Calculated properties

## the reaction AlClI2* → AlI2* + Cl* on Al/Co-terminated CoAl(110) precovered with 6.6 Cl per nm², 0.91 nm² cell
r2SCAN+rVV10//rev-vdW-DF2 results
remark: the same calculation in rev-vdW-DF2 missed its lab check on clean surfaces' barriers; the energy of spin polarization is rev-vdW-DF2's; the layer rearranges into a higher form than its reference, and a lower one may exist; the program warned about an electronic state; no saddle was found on the path; the slab's lower magnetic state isn't used
energy barrier of the proposed pathway from the adsorbed reactant: 0.62 eV

## Si₂H₆* → SiH₃SiH₂* + H* on Si-terminated TiSi(210) (b < c < a)
r2SCAN+rVV10//rev-vdW-DF2 results
remark: the same calculation in rev-vdW-DF2 missed its lab check; an adsorbate has partly split; the barrier may be far too high, as the path may not begin at the reactant's lowest pose; no saddle, as the path falls straight to the products
energy barrier of the proposed pathway from the adsorbed reactant: 0.34 eV

## SiH₃N(CH₃)₂(ads) → N(CH₃)₂(ads) + SiH₃(ads) on Mo(111)
r2SCAN+rVV10//rev-vdW-DF2 results
remark: the same calculation in rev-vdW-DF2 missed its lab check; it probably has a faster way to split; no saddle was found on the path
energy barrier of the proposed pathway from the adsorbed reactant: 0.14 eV
maximum energy along the proposed reaction path, relative to the gas-phase reactant: -2.42 eV

## reaction Hf(HN(CH3)2)(N(CH3)2)2Cp(NH)* → Hf(N(CH3)2)2Cp(NH)* + HN(CH3)2* on Hf/N-terminated HfN(100)
r2SCAN+rVV10//rev-vdW-DF2 results
remark: the same calculation in rev-vdW-DF2 missed its lab check; the barrier may be far too high, as the path may not begin at the reactant's lowest pose; no saddle, as the path falls straight to the products
energy barrier of the proposed pathway from the adsorbed reactant: 0.81 eV

## reaction Rh(CH2CHCHCH2)(Cp)* → Rh(Cp)* + CH2CHCHCH2* on Rh(111) precovered with 12.7 H per nm², slab cell with a surface area of 1.57 nm²
r2SCAN+rVV10//rev-vdW-DF2 results
remark: the same calculation in rev-vdW-DF2 missed its lab check on clean surfaces' barriers; an adsorbate's ring lies on the surface, and has nearly left its metal; an adsorbed state may be short-lived; no saddle was found on the path; the slab's lower magnetic state isn't used
energy barrier of the proposed pathway from the adsorbed reactant: 1.81 eV

## *AlClI₂ → *AlClI + *I on NiAl(100) (Al-terminated)
rev-vdW-DF2 results
remark: this method missed its lab check; no saddle, as the path falls straight to the products; the top lies below the separated reactants or products
energy barrier of the proposed pathway from the adsorbed reactant: -0.04 eV
maximum energy along the proposed reaction path, relative to the gas-phase reactant: -3.09 eV

## reaction Ti(CH3)Cl3* → Ti(CH3)Cl2* + Cl* on Al-terminated γ-TiAl(110) precovered with 6.6 C2H5 per nm², slab cell with a surface area of 1.37 nm²
rev-vdW-DF2 results
remark: this method missed its lab check on clean surfaces' barriers; the surface itself rearranges; an adsorbed state may be short-lived; the barrier may be far too high, as the path may not begin at the reactant's lowest pose; the layer rearranges into a higher form than its reference, and a lower one may exist; may include a further rebuilding of the surface; the barrier may be far too high, as the top wasn't joined to the reactant; no saddle, as the path falls straight to the products
energy barrier of the proposed pathway from the adsorbed reactant: 1.65 eV

## Co(CH₂CHCH₂)(CO)₃* → Co(CH₂CHCH₂)(CO)₂* + CO* on the Co/Si-terminated CoSi(100) surface with 20.5 preadsorbed Co atoms/nm², slab cell with a surface area of 1.56 nm²
rev-vdW-DF2 results
remark: this method missed its lab check on clean surfaces' barriers; an adsorbed state may be short-lived; it may split as it lands; the barrier may be far too high, as the top wasn't joined to the reactant; no saddle, as the path falls straight to the products
energy barrier of the proposed pathway from the adsorbed reactant: 0.39 eV

## the reaction SiH2F2* → SiH2F* + F* on Si-terminated HfSi(210) (axes b < c < a)
RPBE//rev-vdW-DF2 results
remark: no saddle, as the path falls straight to the products
energy barrier of the proposed pathway from the adsorbed reactant: 0.36 eV
maximum energy along the proposed reaction path, relative to the gas-phase reactant: -0.33 eV

## the reaction O2* → 2 O* on Ru(10-15) precovered with 2.2 tmm per nm², 1.35 nm² cell, tmm: trimethylenemethane
r2SCAN+rVV10//rev-vdW-DF2 results
remark: the same calculation in rev-vdW-DF2 missed its lab check on clean surfaces' barriers; the layer rearranges into a lower form than its reference; an adsorbed state may be short-lived; it may split as it lands; counts from the reactant's rearranged layer; the search may have missed a lower arrangement of the layer; no saddle was found on the path
energy barrier of the proposed pathway from the adsorbed reactant: 0.00 eV

## reaction Ni(tmeda)Cl2* → NiCl2* + tmeda* on Al-terminated Ni2Al3(10-11), tmeda: tetramethylethylenediamine
r2SCAN+rVV10//rev-vdW-DF2 results
remark: the same calculation in rev-vdW-DF2 missed its lab check; may be bound too weakly, as this method favours another spin; it probably has a faster way to split; no saddle, and the path may rise further
energy barrier of the proposed pathway from the adsorbed reactant: 0.41 eV
maximum energy along the proposed reaction path, relative to the gas-phase reactant: -4.06 eV

## Si₃H₈(ads) → SiH₃SiH₂SiH₂(ads) + H(ads) on Mo₃Si(110) (Si termination, I precoverage 5.9 nm⁻²), slab cell with a surface area of 1.35 nm²
rev-vdW-DF2 results
remark: this method missed its lab check on clean surfaces' barriers; it may split as it lands; the barrier may be far too high, as the top wasn't joined to the reactant; getting through the layer probably has a higher barrier; no saddle, as the path falls straight to the products
energy barrier of the proposed pathway from the adsorbed reactant: 0.87 eV

## Si₂H₆* → SiH₃SiH₂* + H* step on a NiSi(111) slab with Ni/Si termination and 1.3 iPr-amd per nm² already adsorbed, 1.54 nm² cell, iPr-amd: N,N'-diisopropylacetamidinate
optB88-vdW//rev-vdW-DF2 results
remark: the same calculation in rev-vdW-DF2 missed its lab check on clean surfaces' barriers; an adsorbed state may be short-lived; the layer rearranges into a higher form than its reference, and a lower one may exist; the barrier may be far too high, as the top wasn't joined to the reactant; no saddle, as the path falls straight to the products
energy barrier of the proposed pathway from the adsorbed reactant: 0.49 eV

## *SiClOCH(CH₃)₂ → *SiOCH(CH₃)₂ + *Cl on the Si/Ti-terminated Ti₅Si₃(0001) facet
RPBE//rev-vdW-DF2 results
remark: the program warned about an electronic state; the barrier may be far too high, as the top wasn't joined to the reactant; no saddle, as the path falls straight to the products
energy barrier of the proposed pathway from the adsorbed reactant: 0.80 eV

## the reaction SiH2Cl2* → SiHCl2* + H* on Ru/Si-terminated CsCl-type RuSi(110) precovered with 12.3 O per nm², 0.97 nm² cell
rev-vdW-DF2 results
remark: this method missed its lab check on clean surfaces' barriers; the surface itself rearranges; it may split as it lands; the layer has a lower arrangement that the search missed; the search may have missed a lower arrangement of the layer; may include a further rebuilding of the surface; no saddle, and the path may rise further
energy barrier of the proposed pathway from the adsorbed reactant: 0.47 eV

## MoI₃(ads) → MoI₂(ads) + I(ads) on hexagonal MoSi₂(101̄1) (Si termination)
optB88-vdW//rev-vdW-DF2 results
remark: the same calculation in rev-vdW-DF2 missed its lab check; the surface itself rearranges; no saddle, as the path falls straight to the products; the top lies below the separated reactants or products
energy barrier of the proposed pathway from the adsorbed reactant: -0.01 eV